First-principles data

Formula  Space group  Theory  Result
RbY3HfZrO9  P2_1/m  GGA-PBEsol  net magnetic moment μ 0.00 μB per atom
Na4Li3Ag2Mg3Te8  P3m1  r²SCAN  bulk modulus B 26 GPa